With SOGGA, we obtain for CuIrS4Si [Imma] an atomic volume of 16.1 A^3/atom.

Calculations on CaCuLaPd [F-43m] with PET-OMAD-S (machine-learned potential) yield a speed of sound (longitudinal, polycrystalline) of 3.639 km s⁻¹, a polycrystalline shear wave velocity of 1.780 km s⁻¹ and a θD^el of 211.2 K.

Calculations on Fr2BaSrF6 [Fm-3m] (+1% biaxial strain in the (111) plane) with PET-MAD-S 1.6 (machine-learned potential) yield a minimum optical phonon frequency ω_min at the Γ point (imaginary modes negative) of -44.92 cm-1.

With PBEsol, we obtain for Au4BCu2Sc2 [I4/mmm] an average DOS within approximately ±0.2 eV of the Fermi level of 0.462 states/eV per atom.

Calculations on AsB5N2P2 [I-4m2] with r²SCAN (remark: without LO-TO splitting) yield a highest optical phonon frequency at Γ of 940 cm-1.

With PBEsol, we obtain for HgLaMg2Zn [Cmcm] (remark: doubtful: the cell and its end members may not have kept one structure) a mixing energy relative to Mg2LaZn2 and Mg2LaHg2 in the I4/mmm structure of -2.782 meV per atom.

With rev-vdW-DF2, we obtain for Al2NP [R3m] (-2.4% biaxial strain in the (0001) plane) an atomic volume of 14.7 A^3/atom.

With r²SCAN+SOC, we obtain for ordered Mo1.5W0.5N [Pmm2] (+1% uniaxial strain along [001]) an atomic volume of 12.0 A^3/atom.

Calculations on In3N2PY6 [C2/m] (on the lattice of Sc6In3PN2) with r²SCAN yield a mean nearest-neighbour (NN) spacing of 2.515 Å and a mean distance between the yttrium site and the 3 closest atoms of 2.405 Å.

Calculations on F3KLi2 [Immm] (+1.6% biaxial strain in the (010) plane, other dimensions held) with GW (G0W0@HSE06) yield a calculated Eg of 11.66 eV.

Calculations on tetragonal LaO4V with PET-OMAD-S (machine-learned potential) yield an elastic stiffness c44 of 20.09 GPa, a highest phonon frequency at q = 0 for the cell used in the calculation of 842.2 cm-1, a Hill-averaged Poisson ratio of 0.286, a speed of sound (longitudinal, polycrystalline) of 4.695 km s⁻¹, a polycrystalline shear wave velocity of 2.570 km s⁻¹ and a θD^el of 342.5 K.

With HSE06, we obtain for BiBr3 [C2/m] (+0.5% biaxial strain in the (001) plane) a calculated Eg of 3.48 eV.